DFT results

[r²SCAN] P-4m2 Si3Ge doped with 1.5×10²¹ cm⁻³ Al (12.5% of the Ge sites), ordered alloy, periodically repeated neutral dopants, lattice constants fixed at the undoped r2SCAN values, no SOC (remark: the same calculation in HSE06 missed its lab check): optical effective mass along c (undoped host with as many holes in rigid bands) = 0.374 m_e, optical effective mass perpendicular to c (undoped host with as many holes in rigid bands) = 0.373 m_e
[LAK on r2SCAN+rVV10 geometries] 2H-MoS2 (P63/mmc) with V on 4.17% of the Mo sites (7.7×10²⁰ cm⁻³), bulk layered crystal, periodic array of neutral dopants, at the undoped r2SCAN+rVV10 lattice, no spin-orbit coupling (remark: the same calculation in HSE06 missed its lab check): optical effective mass along c (undoped host with as many holes in rigid bands) = 1.05 m_e, optical effective mass perpendicular to c (undoped host with as many holes in rigid bands) = 0.781 m_e
[LAK on r2SCAN geometries] SnO2 (P42/mnm) with W on 6.25% of the Sn sites (1.7×10²¹ cm⁻³), periodic array of neutral dopants, at the undoped r2SCAN lattice, no spin-orbit coupling (remark: the same calculation in HSE06 missed its lab check; dopant states pin the Fermi level, so the carrier count is an estimate): optical effective mass along c (undoped host with as many electrons in rigid bands) = 0.310 m_e, optical effective mass perpendicular to c (undoped host with as many electrons in rigid bands) = 0.377 m_e
[HSE06 on r2SCAN geometries] Si3Ge (space group P-4m2) in which Bi replaces 6.25% of the Ge atoms (7.5×10²⁰ cm⁻³), ordered alloy, periodically repeated neutral dopants, lattice constants fixed at the undoped r2SCAN values, no SOC (remark: this method missed its lab check): optical effective mass along c (undoped host with as many electrons in rigid bands) = 0.414 m_e, optical effective mass perpendicular to c (undoped host with as many electrons in rigid bands) = 0.443 m_e
[LAK on r2SCAN geometries] InGaZnO4 (R3m) with Hf on 11.1% of the Ga sites (1.4×10²¹ cm⁻³), crystal with Ga and Zn in separate layers, periodic array of neutral dopants, at the undoped r2SCAN lattice, no spin-orbit coupling (remark: the same calculation in HSE06 missed its lab check): optical effective mass along c (undoped host with as many electrons in rigid bands) = 0.518 m_e, optical effective mass perpendicular to c (undoped host with as many electrons in rigid bands) = 0.444 m_e
[r²SCAN] W-doped SnO2 (P42/mnm, 2.08% of Sn sites substituted, 5.7×10²⁰ cm⁻³), neutral dopants in a periodic supercell, undoped r2SCAN lattice parameters, without SOC (remark: the same calculation in HSE06 missed its lab check): optical effective mass along c (undoped host with as many electrons in rigid bands) = 0.303 m_e, optical effective mass perpendicular to c (undoped host with as many electrons in rigid bands) = 0.369 m_e
[LAK on r2SCAN geometries] ZnO:B (P63mc, [B] = 2.6×10²¹ cm⁻³, 6.25% of Zn sites), neutral dopants in a periodic supercell, undoped r2SCAN lattice parameters, without SOC (remark: the same calculation in HSE06 missed its lab check): optical effective mass along c (undoped host with as many electrons in rigid bands) = 0.567 m_e, optical effective mass perpendicular to c (undoped host with as many electrons in rigid bands) = 0.586 m_e
[LAK on r2SCAN geometries] rhombohedral (R3m) InGaZnO4 in which 6.25% of the Ga is replaced by Sn ([Sn] = 7.7×10²⁰ cm⁻³), non-SOC calculation, crystal with distinct Ga and Zn layers, ordered array of charge-neutral dopants, undoped lattice constants from r2SCAN (remark: the same calculation in HSE06 missed its lab check): optical effective mass along c (undoped host with as many electrons in rigid bands) = 0.400 m_e, optical effective mass perpendicular to c (undoped host with as many electrons in rigid bands) = 0.391 m_e
[r²SCAN] SnO2 (tetragonal, P42/mnm) with 6.25% P occupancy of the Sn site (1.7×10²¹ cm⁻³), neutral dopants in a periodic supercell, undoped r2SCAN lattice parameters, without SOC (remark: the same calculation in HSE06 missed its lab check): optical effective mass along c (undoped host with as many electrons in rigid bands) = 0.399 m_e, optical effective mass perpendicular to c (undoped host with as many electrons in rigid bands) = 0.489 m_e
[LAK on r2SCAN+rVV10 geometries] P-doped 2H-MoSe2 (P63/mmc) with 1.56% of Se sites substituted (5.0×10²⁰ cm⁻³), periodically doped bulk layered solid, neutral dopants, cell held at the pristine r2SCAN+rVV10 size and shape, no spin-orbit interaction (remark: the same calculation in HSE06 missed its lab check): optical effective mass along c (undoped host with as many holes in rigid bands) = 1.34 m_e, optical effective mass perpendicular to c (undoped host with as many holes in rigid bands) = 0.872 m_e
[LAK on r2SCAN geometries] heavily Al-doped 4H-SiC (P6_3mc) with 2.08% substitution on the Si sublattice (1.0×10²¹ cm⁻³), dopants: neutral and periodic, site: hexagonal, neighbors: 4 C, lattice: undoped r2SCAN, site symmetry: 3m, SOC: off (remark: the same calculation in HSE06 missed its lab check; another form is close in energy, and other methods may prefer it): optical effective mass along c (undoped host with as many holes in rigid bands) = 0.988 m_e, optical effective mass perpendicular to c (undoped host with as many holes in rigid bands) = 1.11 m_e
[r²SCAN] 4H-SiC (space group P6₃mc) with 0.781% of the C atoms replaced by As (3.8×10²⁰ cm⁻³), dopants: neutral and periodic, site: hexagonal, neighbors: 4 Si, lattice: undoped r2SCAN, site symmetry: 3m, SOC: off (remark: the same calculation in HSE06 missed its lab check; another form is close in energy, and other methods may prefer it): optical effective mass along c (undoped host with as many electrons in rigid bands) = 0.450 m_e, optical effective mass perpendicular to c (undoped host with as many electrons in rigid bands) = 0.389 m_e
[r²SCAN] Si3Ge (P-4m2 phase) in which phosphorus substitutes for 6.25% of the germanium (7.5×10²⁰ P atoms per cubic centimeter), ordered alloy, periodically repeated neutral dopants, lattice constants fixed at the undoped r2SCAN values, no SOC (remark: the same calculation in HSE06 missed its lab check): optical effective mass along c (undoped host with as many electrons in rigid bands) = 0.426 m_e, optical effective mass perpendicular to c (undoped host with as many electrons in rigid bands) = 0.453 m_e
[TASK on r2SCAN geometries] crystalline InGaZnO4 (R3m) at a substitutional Ce doping level of 3.1×10²¹/cm³ (In-site fraction 25%), non-SOC calculation, crystal with distinct Ga and Zn layers, ordered array of charge-neutral dopants, undoped lattice constants from r2SCAN (remark: the same calculation in HSE06 missed its lab check; dopant states pin the Fermi level, so the carrier count is an estimate): optical effective mass along c (undoped host with as many electrons in rigid bands) = 0.367 m_e, optical effective mass perpendicular to c (undoped host with as many electrons in rigid bands) = 0.358 m_e
[HSE06 on r2SCAN+rVV10 geometries] 2H-phase MoSe2 (P63/mmc) with 12.5% substitution of Nb for Mo (dopant density 2.0×10²¹ cm⁻³), periodically doped bulk layered solid, neutral dopants, cell held at the pristine r2SCAN+rVV10 size and shape, no spin-orbit interaction (remark: this method missed its lab check): optical effective mass along c (undoped host with as many holes in rigid bands) = 1.57 m_e, optical effective mass perpendicular to c (undoped host with as many holes in rigid bands) = 0.816 m_e
[HSE06 on r2SCAN geometries] ZnO (P63mc) with H on 2.78% of the O sites (1.2×10²¹ cm⁻³), periodic array of neutral dopants, at the undoped r2SCAN lattice, site symmetry 3m, no spin-orbit coupling (remark: this method missed its lab check; another form is close in energy, and other methods may prefer it): optical effective mass along c (undoped host with as many electrons in rigid bands) = 0.435 m_e, optical effective mass perpendicular to c (undoped host with as many electrons in rigid bands) = 0.453 m_e
[r2SCAN on r2SCAN+rVV10 geometries] 2H-phase WS2 (P63/mmc) with 6.25% substitution of P for S (dopant density 2.3×10²¹ cm⁻³), periodically doped bulk layered solid, neutral dopants, cell held at the pristine r2SCAN+rVV10 size and shape, no spin-orbit interaction (remark: the same calculation in HSE06 missed its lab check): optical effective mass along c (undoped host with as many holes in rigid bands) = 1.12 m_e, optical effective mass perpendicular to c (undoped host with as many holes in rigid bands) = 0.761 m_e
[TASK on r2SCAN geometries] SnO2 (tetragonal, P42/mnm) with 3.12% F occupancy of the O site (1.7×10²¹ cm⁻³), neutral dopants in a periodic supercell, undoped r2SCAN lattice parameters, without SOC (remark: the same calculation in HSE06 missed its lab check): optical effective mass along c (undoped host with as many electrons in rigid bands) = 0.406 m_e, optical effective mass perpendicular to c (undoped host with as many electrons in rigid bands) = 0.490 m_e
[TASK on r2SCAN geometries] 4H-SiC (space group P6₃mc) with 1.56% of the Si atoms replaced by Sb (7.6×10²⁰ cm⁻³), dopants: neutral and periodic, site: hexagonal, neighbors: 4 C, lattice: undoped r2SCAN, site symmetry: 3m, SOC: off (remark: the same calculation in HSE06 missed its lab check; another form is close in energy, and other methods may prefer it): optical effective mass along c (undoped host with as many electrons in rigid bands) = 0.497 m_e, optical effective mass perpendicular to c (undoped host with as many electrons in rigid bands) = 0.373 m_e
[TASK on r2SCAN geometries] GaN (P63mc) with Se on 2.78% of the N sites (1.2×10²¹ cm⁻³), periodic array of neutral dopants, at the undoped r2SCAN lattice, no spin-orbit coupling (remark: the same calculation in HSE06 missed its lab check): optical effective mass along c (undoped host with as many electrons in rigid bands) = 0.409 m_e, optical effective mass perpendicular to c (undoped host with as many electrons in rigid bands) = 0.465 m_e
[LAK on r2SCAN+rVV10 geometries] Re-doped 2H-MoSe2 (P63/mmc) with 3.12% of Mo sites substituted (5.0×10²⁰ cm⁻³), periodically doped bulk layered solid, neutral dopants, cell held at the pristine r2SCAN+rVV10 size and shape, no spin-orbit interaction (remark: the same calculation in HSE06 missed its lab check): optical effective mass along c (undoped host with as many electrons in rigid bands) = 0.600 m_e, optical effective mass perpendicular to c (undoped host with as many electrons in rigid bands) = 0.708 m_e
[HSE06 on r2SCAN geometries] ZnO:Zr (P63mc, [Zr] = 1.2×10²¹ cm⁻³, 2.78% of Zn sites), neutral dopants in a periodic supercell, undoped r2SCAN lattice parameters, without SOC (remark: this method missed its lab check): optical effective mass along c (undoped host with as many electrons in rigid bands) = 0.520 m_e, optical effective mass perpendicular to c (undoped host with as many electrons in rigid bands) = 0.540 m_e
[HSE06 on r2SCAN+rVV10 geometries] 2H-phase MoTe2 (P63/mmc) with 12.5% substitution of Nb for Mo (dopant density 1.6×10²¹ cm⁻³), periodically doped bulk layered solid, neutral dopants, cell held at the pristine r2SCAN+rVV10 size and shape, no spin-orbit interaction (remark: this method missed its lab check): optical effective mass along c (undoped host with as many holes in rigid bands) = 2.51 m_e, optical effective mass perpendicular to c (undoped host with as many holes in rigid bands) = 1.04 m_e
[r²SCAN] Si3Ge (space group P-4m2) in which B replaces 2.08% of the Ge atoms (2.5×10²⁰ cm⁻³), ordered alloy, periodically repeated neutral dopants, lattice constants fixed at the undoped r2SCAN values, no SOC (remark: the same calculation in HSE06 missed its lab check): optical effective mass along c (undoped host with as many holes in rigid bands) = 0.314 m_e, optical effective mass perpendicular to c (undoped host with as many holes in rigid bands) = 0.319 m_e
[TASK on r2SCAN geometries] InGaZnO4 (R3m) with Ta on 25% of the Zn sites (3.1×10²¹ cm⁻³), crystal with Ga and Zn in separate layers, periodic array of neutral dopants, at the undoped r2SCAN lattice, site symmetry m, no spin-orbit coupling (remark: the same calculation in HSE06 missed its lab check; another form is close in energy, and other methods may prefer it; dopant states pin the Fermi level, so the carrier count is an estimate): optical effective mass along c (undoped host with as many electrons in rigid bands) = 1.05 m_e, optical effective mass perpendicular to c (undoped host with as many electrons in rigid bands) = 0.623 m_e
[r2SCAN on r2SCAN+rVV10 geometries] Nb-doped 2H-MoTe2 (P63/mmc) with 3.12% of Mo sites substituted (4.1×10²⁰ cm⁻³), periodically doped bulk layered solid, neutral dopants, cell held at the pristine r2SCAN+rVV10 size and shape, no spin-orbit interaction (remark: the same calculation in HSE06 missed its lab check): optical effective mass along c (undoped host with as many holes in rigid bands) = 2.65 m_e, optical effective mass perpendicular to c (undoped host with as many holes in rigid bands) = 1.06 m_e
[HSE06 on r2SCAN geometries] crystalline InGaZnO4 (R3m) at a substitutional Nb doping level of 1.4×10²¹/cm³ (Ga-site fraction 11.1%), Ga and Zn ordered into separate layers, periodic C1h impurity centers in the neutral charge state, lattice vectors from r2SCAN before doping, SOC off (remark: this method missed its lab check; another form is close in energy, and other methods may prefer it): optical effective mass along c (undoped host with as many electrons in rigid bands) = 0.534 m_e, optical effective mass perpendicular to c (undoped host with as many electrons in rigid bands) = 0.424 m_e
[TASK on r2SCAN geometries] crystalline InGaZnO4 (R3m) at a substitutional Zr doping level of 1.4×10²¹/cm³ (Ga-site fraction 11.1%), non-SOC calculation, crystal with distinct Ga and Zn layers, ordered array of charge-neutral dopants, undoped lattice constants from r2SCAN (remark: the same calculation in HSE06 missed its lab check): optical effective mass along c (undoped host with as many electrons in rigid bands) = 0.557 m_e, optical effective mass perpendicular to c (undoped host with as many electrons in rigid bands) = 0.444 m_e
[TASK on r2SCAN geometries] hexagonal ZnO (P63mc) in which Ga substitutes for 1.39% of the Zn (dopant concentration 5.9×10²⁰ cm⁻³), neutral dopants in a periodic supercell, undoped r2SCAN lattice parameters, without SOC (remark: the same calculation in HSE06 missed its lab check): optical effective mass along c (undoped host with as many electrons in rigid bands) = 0.386 m_e, optical effective mass perpendicular to c (undoped host with as many electrons in rigid bands) = 0.404 m_e
[HSE06 on r2SCAN geometries] SnO2 (tetragonal, P42/mnm) with 4.17% W occupancy of the Sn site (1.1×10²¹ cm⁻³), neutral dopants in a periodic supercell, undoped r2SCAN lattice parameters, without SOC (remark: this method missed its lab check; dopant states pin the Fermi level, so the carrier count is an estimate): optical effective mass along c (undoped host with as many electrons in rigid bands) = 0.310 m_e, optical effective mass perpendicular to c (undoped host with as many electrons in rigid bands) = 0.382 m_e
[r2SCAN on r2SCAN+rVV10 geometries] 2H-phase WSe2 (P63/mmc) with 12.5% substitution of Ta for W (dopant density 2.0×10²¹ cm⁻³), periodically doped bulk layered solid, neutral dopants, cell held at the pristine r2SCAN+rVV10 size and shape, no spin-orbit interaction (remark: the same calculation in HSE06 missed its lab check): optical effective mass along c (undoped host with as many holes in rigid bands) = 1.45 m_e, optical effective mass perpendicular to c (undoped host with as many holes in rigid bands) = 0.760 m_e
[LAK on r2SCAN+rVV10 geometries] 2H-WS2 (P63/mmc) with N on 1.56% of the S sites (5.7×10²⁰ cm⁻³), bulk layered crystal, periodic array of neutral dopants, at the undoped r2SCAN+rVV10 lattice, no spin-orbit coupling (remark: the same calculation in HSE06 missed its lab check): optical effective mass along c (undoped host with as many holes in rigid bands) = 0.882 m_e, optical effective mass perpendicular to c (undoped host with as many holes in rigid bands) = 0.690 m_e